Simulation summary

compound & space group & system & method & remark & result \\
\hline
amorphous ternary oxide containing indium and gallium in a mole ratio of 3 to 1 & - & O atom (bonded to 4 In; 3.98 Å from the defect) (the lower in coupling of 2 such) at an O vacancy holding two H (charge +2; as one H on metal and a hydroxyl; the missing O was bonded to 1 In and 2 Ga; nearest metals Ga at 1.7 Å, Ga at 2.2 Å, In at 2.4 Å, In at 3.2 Å and Ga at 3.4 Å) & r²SCAN & such values missed their lab check; a learned potential made the glass; includes a lasting rearrangement of the glass & ¹⁷O quadrupolar coupling constant C_Q -1.34 MHz; electric field gradient asymmetry parameter 0.36 \\
B2 AgSc & - & - & LAK & not checked against measurements & ballistic conductance per unit area across the (001) plane 0.701 ×10¹⁵ S/m²; ballistic conductance per unit area across the (110) plane 0.796 ×10¹⁵ S/m²; ballistic conductance per unit area across the (111) plane 0.844 ×10¹⁵ S/m²; orientation-averaged ballistic conductance per unit area 0.787 ×10¹⁵ S/m² \\
aqueous-phase ligand exchange [Zn(H$_2$O)$_6$]²⁺ + NCS⁻ → [Zn(NCS)(H$_2$O)$_5$]⁺ + H$_2$O & - & ligand, in any protonation state: thiocyanate & PBE0-D3(BJ)/SMD//B3LYP-D4 with 12 explicit outer waters & the same calculation in ωB97M-V/SMD missed its lab check; the method's mean absolute error on like measurements is 2.2 log units & log K for binding at 25 °C 3.7 \\
saddle point for the gas-phase TiI4 + N2H4 → Ti(NH2NH)I3 + HI protonolysis reaction & - & 2-step reaction in the singlet state, step 1 & ωB97X-D3(BJ) & - & r(H–I) for the bond made in the reaction 2.30 Å; H–I Mayer BO (bond made in the reaction) 0.30 \\
low-density amorphous InGaZnO$_4$ (4.75 g/cm³) & - & O atom (bonded to 2 In and 1 Ga at 1.93 to 2.10 Å), defect-free, quenched sample 3 & r²SCAN & such values missed their lab check; a learned potential made the glass & ¹⁷O quadrupolar coupling constant C_Q 5.48 MHz; electric field gradient asymmetry parameter 0.27 \\
β-Si3N4(0001) with 6.0 NH2 and 6.0 NH per nm² & - & band of the antisymmetric N-H stretch of weakly hydrogen-bonded NH2 bonded to Si (one mode per cell) at the reacting site after the step N-H* + SiMe3Cl → N-SiMe3* + HCl, 1.5 nm² cell & rev-vdW-DF2 & such values missed their lab check in r2SCAN+rVV10; the product may have lower forms & harmonic frequency 3510 1/cm \\
the first transition state in the aqueous cleavage of the Si-Si bond of Si(SiH3)F2-SiH3 (a cluster model of silicon) by two HF & - & 3 further explicit waters, etchant at 1 mol/L, its parts already together, associative path; at this point: Si-F forms & B3LYP-D4/C-PCM & - & silicon–silicon separation along the bond to the leaving group 2.347 Å; modulus of the imaginary frequency ω$_i$ 49 1/cm; silicon–fluorine separation along the forming bond 2.276 Å; ∠(forming bond, bond to LG) 79 degrees \\
gas-phase dissociative ionization e⁻ + SnMe3(Me-amd) → SnMe2(Me-amd)⁺ + CH3 + 2 e⁻ & - & Me-amd: N,N'-dimethylacetamidinato & ωB97M-V//ωB97X-D3(BJ) & not checked against measurements & thermochemical threshold at 0 K 7.68 eV \\
diamond cubic Si & No. 227 & Rh substitutional (Rh$_{Si}$), with the pure elements as reservoirs & HSE06 & not converged with the cell's size; a hybrid suits this metal reservoir poorly; not checked against measurements & defect formation energy ΔH$_D$,q (q = -1, E$_F$ = E$_V$) 1.47 eV \\
wet-etch reaction in which HF in water breaks the Si-Si bond of silicon modeled as a Si(OH)$_3$-SiH$_2$OH cluster & - & 3 further explicit waters, etchant at 1 mol/L, associative path & ωB97M-V/SMD//B3LYP-D4 & this method missed its lab check & ΔG‡ at 25 °C (maximum rise in G from the reactants or any prior minimum) 78.8 kJ/mol; decadic logarithm of the Eyring–Polanyi rate per bond in s⁻¹ at 25 °C with etchant at 1 mol dm⁻³ -1.0; log_10 of the per-bond second-order Eyring rate constant (M⁻¹ s⁻¹) at 25 °C in the dilute limit -1.0 \\
cleavage of the Si–Ge bond by aqueous HF$_2$⁻ in the SiH(GeH$_3$)F-GeH$_3$ cluster model of SiGe & - & 3 further explicit waters, etchant at 1 mol/L, associative path & ωB97M-V/SMD//B3LYP-D4 & this method missed its lab check; no saddle was found, so a constrained structure stands in for it & Gibbs free energy of the first transition state (Si-F bond formation) relative to the separated reactants at 25 °C 33.4 kJ/mol; ΔG(isolated reactants → transition state 2) for cleavage of the Si–Ge bond at 25 °C 46.0 kJ/mol \\
amorphous Al$_2$O$_3$ with 7.2 OH per 100 Å² of surface & - & reaction O-H* + MoOF4 → O-MoOF3* + HF at a full inhibitor layer of aniline (bound by aniline + OH* → C6H6N* + H2O; 4.5 per nm²), less one molecule per cell,, 1.11 nm² cell, gas at 10 Pa & transition-state theory on HSE06-D3(BJ)//r2SCAN+rVV10 & not checked against measurements; a higher saddle may lie on the way; its electronic state is in doubt; one patch of a glass that a learned potential made; other bonds change too; the slab has a lower form; with estimated vibrations & log10(r$_{net}$ / s⁻¹) per site at 250 °C, competing reactions neglected -6.8; log10(r$_{net}$ / s⁻¹) per site at 400 °C, competing reactions neglected -5.5; log10(r$_{net}$ / s⁻¹) per site at 550 °C, competing reactions neglected -4.7 \\
W-site Mo in amorphous W$_{36}$Si$_{14}$N$_{50}$ & - & mean over sites & PBEsol on r2SCAN geometries & not checked against measurements; a learned potential made the glass; some hops don't start from their lowest state; sites were chosen for an easy hop of the host's atom & solute–vacancy binding energy for an adjacent W vacancy (positive = attraction) -0.14 eV; energy barrier for hopping into an adjacent W vacancy 1.26 eV; difference in vacancy-mediated diffusion activation energy from W self-diffusion, taken as barrier difference less vacancy binding energy -0.09 eV \\
thermal TiSi2 ALD (first pulse: TiI4, second pulse: SiH4, substrate: Si-terminated TiSi2(111), Strukturbericht C54) & - & doses: 10 Pa for 2 s then 100 Pa for 10 s, with 5 s purges & a mean-field microkinetic model on RPBE//rev-vdW-DF2 (worse than guessing on published processes) & this model missed its lab check; some by-products' volatility is assumed; saturation is unsure, as dense layers rebuild the surface; no growth of TiSi2; that may be false, as this functional puts deposition too far uphill & net Si atom uptake per ALD cycle at 400 °C 0.011 atoms/nm²; net Ti atom uptake per ALD cycle at 400 °C 0.0055 atoms/nm² \\
VN & No. 187 & diffusion of interstitial Cu & RPBE on r2SCAN geometries & not checked against measurements & 3D migration barrier 2.84 eV; highest saddle-point energy along the Cu diffusion path relative to bulk Cu 11.27 eV \\
Hf occupying a single Si vacancy 4.2 Å below the MnP-type RhSi(011) surface with Si termination & - & axes b < a < c & BEEF-vdW on rescaled rev-vdW-DF2 geometries & the same calculation in rev-vdW-DF2 missed its lab check on pure metals; a whole plane shifted sideways, so it may depend on the slab's size & formation energy of substitutional Hf on the Si site (referenced to the elemental solids) 1.22 eV \\